formula; symmetry; system; functional; remark; average electron effective mass [m₀]
SnPbCd2Br4I4; No. 2; (100) plane strained biaxially by +2.25%; hybrid DFT (HSE06); -; 0.37
C6N4; P21/c; -0.8% biaxial strain in the (010) plane; MVS; -; 1.40
ZrCr2MnO8; No. 8; -; hybrid DFT (HSE06); doubtful; 2.19
Sr2BiSbO4BrCl; No. 6; P = 8 GPa; TPSS; -; 0.66
MgSc2SnN4; No. 25; -; DFT (r2SCAN); -; 0.21
CdAl2O4; P21/m; +1% biaxial strain in the (001) plane; DFT (r2SCAN); -; 0.38
CdZrN2; No. 141; -; mBEEF; -; 0.22
Ba2CdPBi; No. 36; -; SCAN+rVV10; -; 0.12
C5H8N4O4; No. 9; -; r2SCAN+D4; -; 4.08
BaSCl; No. 12; -; hybrid DFT (HSE06); -; 0.71
Si2H4O2SSe; Pc; -; HISS; -; 1.15
Mg2CdAs2O8; No. 2; -; DFT-PBEsol; -; 0.38
C4H20B4F2N2O6; P-1; at 3 GPa; HISS+SOC; doubtful; 2.24
alpha-Al4SiC4; -; -; GLLB-SC; -; 0.35
Ba3Ti2O7; No. 44; (010) plane strained biaxially by -2%; SG4; -; 0.60
B6As5Sb; No. 6; -3% biaxial strain in (100), no Poisson relaxation; hybrid DFT (HSE06); -; 0.29
PbBiPO6; P312; -; revTPSS; -; 0.33
C10H10O4Te2; No. 2; P = 0.5 GPa; HSE06+D3; -; 1.19
Sr2ZnO3; P-3m1; -; LMBJ; -; 0.47
C12H16ZnN2S8; No. 12; -; r2SCAN+D3(BJ); -; 1.71
PbFCl; -; 2D form; HSE03; -; 0.55
Li3AgI4; No. 7; -; PBEsol+D3(BJ); -; 0.31
SrPbH2O2ClBr; No. 156; uniaxial strain ε = +1.6% along [11-20]; MS1; -; 0.57
C12H12N2Te2; No. 2; -; r2SCAN+D3(BJ); doubtful: the cell isn't fully relaxed; 1.23